| Crystal | System | Method | min. N-Ir bond length (to surface) [Å] | Longest N–Ir bond length to the surface [Å] | Height above the topmost non-hydrogen atom of the adsorbate-free surface [Å] |
|---|---|---|---|---|---|
| O-covered Ir(111) (0.25 ML, fcc sites, 2×2) | N atom (bonded to 3 Ir of the surface) of adsorbed atomic N, coverage 0.98 per nm² | r2SCAN+rVV10 | 1.92 | 1.99 | 0.1 |